{"formula": "BaRe2O8", "sg": "P-3", "xc": "DFT-r2SCAN", "ρ [g/cm³]": 4.75, "formation energy ΔEcp relative to the most competing phases [meV per atom]": 12, "atomisation energy per atom [eV/atom]": 5.82, "experiment": "BaRe2O8 (phase not stated): density 5.91 g/cm³"}
{"formula": "ScZr3N", "sg": "Pm-3m", "xc": "DFT-r2SCAN", "B0 [GPa]": 128}
{"formula": "tetragonal TlAlGe2O6", "sg": "I4_1/a, #88", "xc": "DFT-HSE06", "calculated bandgap [eV]": 5.73}
{"formula": "tetragonal ZnBeSe2", "sg": "P-4m2, #115", "case": "temperature: 300", "xc": "Boltzmann equation in the hybrid HSE06", "direction-averaged lattice thermal conductivity κ_lat at 300 K from the HSE06 phonon BTE [W/(m K)]": 22.87, "phonon thermal conductivity κph in the direction where it is lowest, from the Boltzmann equation with HSE06 at 300 K [W/(m K)]": 18.65, "lattice thermal conductivity anisotropy ratio κ_max/κ_min at 300 K (BTE, HSE06)": 1.34, "average phonon linewidth as a percentage of frequency at 300 K from a BTE calculation at the HSE06 level [%]": 0.55, "off-diagonal fraction κOD/κL at 300 K from phonon Boltzmann transport at the HSE06 level [%]": 0.21}
{"formula": "HfSnO4", "sg": "P21212", "xc": "DFT-r2SCAN", "r2SCAN Boltzmann-transport lattice thermal conductivity κl along the best-conducting direction at 300 K [W/(m K)]": 15.28}
{"formula": "orthorhombic ScNbB2", "sg": "Amm2, #38", "xc": "DFT-PBEsol", "B0 [GPa]": 186}
{"formula": "Au2InGa3", "sg": "P-4m2", "xc": "r²SCAN, from the Fermi surface", "direction-averaged plasma frequency [eV]": 7.30}
{"formula": "tetragonal ScSbO4", "sg": "I4_1md, #109", "case": "temperature: 300", "xc": "DFT-r2SCAN", "r2SCAN Boltzmann-transport lattice thermal conductivity κl along the best-conducting direction at 300 K [W/(m K)]": 22.07, "isotopically pure average lattice thermal conductivity at 300 K (r2SCAN, BTE) [W/(m K)]": 19.71, "r2SCAN BTE 4ph share of heat-carrying phonon scattering at T = 300 K [%]": 2.9, "phonon mean-free-path at a normalised accumulated thermal conductivity of 0.5 at 300 K (Peierls–Boltzmann equation, r²SCAN) [nm]": 74.4, "κ_lat along the a axis at 300 K from the phonon Boltzmann equation in r2SCAN [W/(m K)]": 18.42, "lattice thermal conductivity along the b axis at 300 K (BTE, r2SCAN) [W/(m K)]": 18.42}